At the r2SCAN meta-GGA level, LiCu2Si (Fm-3m) shows a formation energy from the elements of -0.2 eV atom⁻¹.

According to r2SCAN meta-GGA, cadmium carbodiimide (CdCN2) (R-3m) has a formation energy from the elements of 0.0 eV atom⁻¹.

At the r2SCAN+rVV10 level, Ba3AlO5 (I4/mcm) shows a formation energy from the elements of -2.9 eV atom⁻¹.

At the r2SCAN+rVV10 level, rubidium aluminate (RbAlO2) (Fd-3m) shows a formation energy from the elements of -2.8 eV atom⁻¹.